{"formula": "WP3O9", "sg": "Cc, no. 9", "xc": "r2SCAN+U", "F_vib(50 K) [meV per atom]": 99, "F_vib(100 K) [meV per atom]": 97, "F_vib(200 K) [meV per atom]": 89, "F_vib(298 K) [meV per atom]": 75, "F_vib(600 K) [meV per atom]": 2, "F_vib(1000 K) [meV per atom]": -145}
{"formula": "Co2(AsO4)Cl", "sg": "P21/m, no. 11", "xc": "r2SCAN+U", "Co phonon band center [cm-1]": 194, "As phonon band center [cm-1]": 332, "O phonon band center [cm-1]": 459, "Cl phonon band center [cm-1]": 193}
{"formula": "AgBiOF2", "sg": "Cmcm, no. 63", "xc": "DFT (r2SCAN)", "Ag phonon band center [cm-1]": 87, "Bi phonon band center [cm-1]": 106, "O phonon band center [cm-1]": 383, "F phonon band center [cm-1]": 219}
{"formula": "Sc5As4Te", "sg": "Immm, no. 71", "xc": "DFT (r2SCAN)", "F_vib(50 K) [meV per atom]": 32, "F_vib(100 K) [meV per atom]": 29, "F_vib(200 K) [meV per atom]": 13, "F_vib(298 K) [meV per atom]": -15, "F_vib(600 K) [meV per atom]": -143, "F_vib(1000 K) [meV per atom]": -371}